First-principles data

According to DFT (r2SCAN), NaLiBe2F6 in C2/c has an electrons per atom (filled shells, F 2p) of 5.7 and a band centre from the valence band top (filled shells, F 2p) of -1.41 eV.